Computed values

AgBi2ScS5 [Cmc2_1, No. 36]
functional: DFT (r2SCAN)
nearest-neighbour Ag–S distance: 2.47 angstrom
nearest-neighbour Sc–S distance: 2.52 angstrom
nearest-neighbour Bi–S distance: 2.64 angstrom

Sr2CuZn5 [Cmcm, No. 63]
functional: DFT (r2SCAN)
NN Zn–Zn separation: 2.51 angstrom
nearest-neighbour Cu–Zn distance: 2.56 angstrom
nearest-neighbour Sr–Zn distance: 3.19 angstrom

BaGaNbO5 [C2/c]
functional: DFT (r2SCAN)
nearest-neighbour Ga–O distance: 1.85 angstrom
nearest-neighbour Nb–O distance: 1.96 angstrom
nearest-neighbour Ba–O distance: 2.62 angstrom

AgTeO3 [P21/c]
functional: DFT (r2SCAN)
nearest-neighbour Te–O distance: 1.85 angstrom
nearest-neighbour Ag–O distance: 2.36 angstrom

Mg5Zn [Pmma, No. 51]
functional: DFT (r2SCAN)
nearest-neighbour Mg–Zn distance: 2.84 angstrom

Sc3HfSn2C2 [P3m1, No. 156]
functional: DFT (r2SCAN)
nearest-neighbour Hf–C distance: 2.26 angstrom
nearest-neighbour Sc–C distance: 2.28 angstrom
nearest-neighbour Hf–Sn distance: 3.09 angstrom
nearest-neighbour Sc–Sn distance: 3.12 angstrom

AcUS4 [C2/c, No. 15]
functional: r2SCAN+rVV10
nearest-neighbour U–S distance: 2.45 angstrom
nearest-neighbour Ac–S distance: 2.97 angstrom

BaHgMnCl4 [P21/m]
functional: r2SCAN+U+rVV10
nearest-neighbour Mn–Cl distance: 2.33 angstrom
nearest-neighbour Hg–Mn distance: 2.94 angstrom
nearest-neighbour Ba–Cl distance: 3.06 angstrom

Zr2Ti3In3 [Immm, No. 71]
functional: DFT (r2SCAN)
NN Ti–Ti separation: 2.95 angstrom
nearest-neighbour Ti–In distance: 3.01 angstrom
NN Zr–Zr separation: 3.04 angstrom

Suzuki-phase Na6MgBr8
functional: r2SCAN+rVV10
nearest-neighbour Mg–Br distance: 2.71 angstrom
nearest-neighbour Na–Br distance: 2.93 angstrom

YScCuIn [F-43m]
functional: DFT (r2SCAN)
nearest-neighbour Sc–Cu distance: 3.06 angstrom
nearest-neighbour Y–Cu distance: 3.06 angstrom
nearest-neighbour Y–In distance: 3.06 angstrom

Y5Sn2Si2 [Cmce]
functional: DFT (r2SCAN)
NN Si–Si separation: 2.76 angstrom
nearest-neighbour Y–Si distance: 3.00 angstrom
nearest-neighbour Y–Sn distance: 3.11 angstrom

K2VCl4F2 [C2/m, No. 12]
functional: r2SCAN+U
nearest-neighbour V–F distance: 1.78 angstrom
nearest-neighbour V–Cl distance: 2.36 angstrom
nearest-neighbour K–F distance: 3.03 angstrom

La6In2CO [Fm-3m, No. 225]
functional: DFT (r2SCAN)
nearest-neighbour La–C distance: 2.57 angstrom
nearest-neighbour La–O distance: 2.60 angstrom
nearest-neighbour La–In distance: 3.66 angstrom

ScCoPdSn [F-43m, No. 216]
functional: DFT (r2SCAN)
nearest-neighbour Co–Sn distance: 2.78 angstrom
nearest-neighbour Sc–Co distance: 2.78 angstrom
nearest-neighbour Sc–Pd distance: 2.78 angstrom

YbNi3Ga2 [P6/mmm, No. 191]
functional: DFT (r2SCAN)
nearest-neighbour Ni–Ga distance: 2.41 angstrom
NN Ni–Ni separation: 2.48 angstrom
nearest-neighbour Yb–Ni distance: 2.76 angstrom
nearest-neighbour Yb–Ga distance: 3.02 angstrom